optB88-vdW//r2SCAN+rVV10 gives the reaction Mo(CO)6 → Mo(CO)5* + CO* at a full inhibitor layer of N,N-dimethylaniline (bound by PhNMe2 → C8H10N* + ½ H2; 2.0 per nm²), less one molecule per cell, on clean W(110) (1.48 nm² cell) (remark: not checked against measurements; other bonds change too) a reaction energy (from the separated reactants to the adsorbed products) of -4.61 eV.
rev-vdW-DF2 gives the reaction Ru(dmbd)* → Ru(CH3C(CH)C(CH2)CH3)* + H* on Ru(0001) (dmbd: 2,3-dimethylbutadiene) (remark: this method puts whole depositions too far uphill) a reaction energy (each species adsorbed separately) of -0.22 eV.
RPBE//rev-vdW-DF2 gives the reaction Mo(CH2CHCH2)Cp(CO)2* → Mo(CH2CHCH)Cp(CO)2* + H* on Mo(110) (remark: this method puts whole depositions too far uphill) a reaction energy (each species adsorbed separately) of -1.17 eV.
r2SCAN+rVV10 gives the reaction SiMe3(NMe2) → SiMe3* + NMe2* (opening one of the surface's Si-O bonds; SiMe3(NMe2) = (dimethylamino)trimethylsilane) on (101) face of α-cristobalite (SiO2) bearing 4.9 chlorine atoms per square nanometer (1.63 nm² cell) (remark: not checked against measurements) a reaction energy (from the separated reactants to the adsorbed products) of 2.05 eV.
rev-vdW-DF2 gives the reaction Ti(C2H5)CpCl2* → TiCpCl2* + C2H5* on Al-terminated γ-TiAl(110) (remark: this method puts whole depositions too far uphill) a reaction energy (each species adsorbed separately) of -0.60 eV.
rev-vdW-DF2 predicts that the formation of Rh(CH3C(O)CHC(CH2)O)(acac)2* + OH* from Rh(acac)3* + O* over Rh(211) (acac: acetylacetonate) (remark: this method puts whole depositions too far uphill) has a reaction energy (each species adsorbed separately) of -1.84 eV.
optB88-vdW//rev-vdW-DF2 predicts that IrF6_ads + AlH2_ads → IrF5_ads + AlH2F_ads over Ir(111) (remark: this method puts whole depositions too far uphill; a bond is so stretched that an adsorbate may be little more than its pieces) has a reaction energy (each species adsorbed separately) of -3.03 eV.